Calculated properties

We ran RPBE on the (111) face of yttrium palladium oxide (YPd6O8) (Fm-3m, #225) (slab: large) and found that its NH3 adsorption energy (RPBE) is -0.75 eV. We ran RPBE on the (010) face of W4Co2InSn intermetallic (Cmcm, #63) (slab: large) and found that its NH3 adsorption energy (RPBE) is -0.44 eV.